DFT results

LuScO₂I₂ [C2/m, monoclinic] by r²SCAN+rVV10 -> electron mass (along c) 1.6 m_e, electron mass (along b) 1.6 m_e, electron mass (normal to the bc plane) 25 m_e
Bi3IrS6 [P21/m] by HSE06 -> theoretical band gap 1.4 eV
HfTaCr₄ [F-43m, cubic] by r²SCAN -> mean Bader charge (Hf) 1.36 e, mean Bader charge (Ta) 0.54 e, mean Bader charge (Cr) -0.47 e
MgZrRhCu [F-43m, cubic] by r²SCAN -> volume 16 Å³/atom
CaY₄S₆ [Cmcm, orthorhombic] by r²SCAN (remark: metallic, and in good metals electrons carry most of the heat) -> bulk over shear modulus 1.93, longitudinal sound speed 5.68 km/s, transverse sound speed 3.14 km/s, mean sound speed 3.50 km/s, Debye temperature 368 K, minimum lattice thermal conductivity 0.83 W/(m K)
Ca₅IrAu₂ [Pbam, orthorhombic] by r²SCAN -> states at Fermi level with spin-orbit coupling 0.35 per eV per atom
Y₂Pd₃Ag₄ [C2/m, monoclinic] by r²SCAN -> interband ε2 (0.5 eV) 53, interband ε2 (0.75 eV) 38, interband ε2 (1 eV) 26, interband ε2 (1.25 eV) 19, interband ε2 (1.5 eV) 14, interband ε2 (2 eV) 11
SrPt₂InSi [P4/nmm, tetragonal] by r²SCAN -> absorption of a small sphere in water (400 to 700 nm) 29 μm²/μm³, absorption of a small sphere in water (700 to 1350 nm) 5.8 μm²/μm³
Cs₂NaLiSe₂ [Ibam, orthorhombic] by r²SCAN+rVV10 shifted to the HSE06 gap -> refractive index at long wavelengths 2.01, electronic permittivity 4.05, refractive index at 589 nm 2.10, birefringence at long wavelengths 0.002, birefringence at 589 nm 0.003, Abbe number 15
La₂Ir₃ZnGa₄ [P-4m2, tetragonal] by r²SCAN -> states at Fermi level with spin-orbit coupling 0.67 per eV per atom
Rb₂KMoF₆ [Fm-3m, cubic] by r²SCAN+U -> bulk modulus 39 GPa
Y₁₅C₁₉ [P4/mnc, tetragonal] by r²SCAN -> states at the Fermi level 0.25 per eV per atom
La₆FeGa₂ [P-62m, hexagonal] by r²SCAN -> field gradient Vzz (Fe) -5.82 ×10²¹ V/m², field gradient's asymmetry (Fe) 0.14, field gradient Vzz (Ga) 0.56 ×10²¹ V/m², field gradient's asymmetry (Ga) 0.09, quadrupole coupling size (Ga) 2.33 MHz, highest NQR line (Ga) 1.17 MHz
Cr2Co21B6 [Fm-3m] by r²SCAN -> magnetisation 0.98 T, spin polarisation at Fermi level -55 %
La₅Ni₄ [C2/m, monoclinic] by r²SCAN -> states at the Fermi level per eV per atom of its element (La 5d) 1.08, states at the Fermi level per eV per atom of its element (La 4f) 0.10, states at the Fermi level per eV per atom of its element (Ni 3d) 0.35
LaAgAu₂Al₂ [P-3m1, trigonal] by r²SCAN -> permittivity at 633 nm (ε1) -4.8, permittivity at 633 nm (ε2) 16
Ag3OF [C2/m] by r²SCAN -> elastic constant (C44) 17.0 GPa, elastic constant (C55) 11.1 GPa, elastic constant (C66) 8.5 GPa, elastic constant (C15) -1.1 GPa, elastic constant (C25) 1.1 GPa, elastic constant (C35) 3.5 GPa
NiRhP [P-62m] by r²SCAN -> unscreened plasma energy of free electrons 3.02 eV, least unscreened plasma energy over polarisations 2.90 eV, sunlight absorbed by an opaque piece 47 %, daylight through a 10 nm film 23 %, mean interband ε2 from 800 to 2500 nm 27
Ti5P2 [C2/c] by r²SCAN -> plasma frequency 2.04 eV, rms Fermi velocity 1.84 ×10⁵ m/s, resistivity times mean free path 23.3 ×10⁻¹⁶ Ω m², lowest plasma frequency 1.97 eV, highest plasma frequency 2.08 eV, resistivity times mean free path along best axis 22.2 ×10⁻¹⁶ Ω m²
Ca₂AgSb₂ [C2/m, monoclinic] by HSE06 -> theoretical band gap 0.0 eV
Y₆AuZn₂ [Immm, orthorhombic] by r²SCAN -> width of hyperbolic range 0.00 eV, mean interband ε2 from 800 to 2500 nm 37
Li₂CuSn [F-43m, cubic] by r²SCAN -> bulk modulus 58 GPa
BaLa₂Ni₉ [R-3m, rhombohedral] by r²SCAN -> formation energy -0.1 eV/atom
ZrIrPtIn [I-4m2, tetragonal] by r²SCAN -> theoretical band gap with spin-orbit coupling 0.00 eV
K₂SrUTe₄ [P2/m, monoclinic] by r²SCAN+rVV10 -> magnetic moment 0.2 μB/atom
SbS2 [C2/m] by r²SCAN+rVV10 -> mean Bader basin volume (Sb) 22.2 Å³, mean Bader basin volume (S) 24.8 Å³
TaRh6Be5 [Immm] by r²SCAN -> interband ε2 (0.5 eV) 94, interband ε2 (0.75 eV) 45, interband ε2 (1 eV) 25, interband ε2 (1.25 eV) 21, interband ε2 (1.5 eV) 20, interband ε2 (2 eV) 20
Tl₃ScPu₂Te₆ [C2/m, monoclinic] by HSE06 -> theoretical least direct gap 1.16 eV
La₁₁Ag₄Al₉ [Cmmm, orthorhombic] by r²SCAN -> mean Bader charge (La) 1.16 e, mean Bader charge (Ag) -1.20 e, mean Bader charge (Al) -0.88 e
CuSiP₂ [I-42d, tetragonal] by r²SCAN -> absorption of a small sphere in water (400 to 700 nm) 12 μm²/μm³, absorption of a small sphere in water (700 to 1350 nm) 16 μm²/μm³
CaAtBr [C2/m] by r²SCAN shifted to the HSE06 gap+SOC -> refractive index at 589 nm (along a) 2.01, refractive index at 589 nm (perpendicular to the ab plane) 2.03, refractive index at 589 nm (along b) 2.05
Zr₂Ni₃Ir₃ [Pmmm, orthorhombic] by r²SCAN -> site moments (Zr) -0.07 μB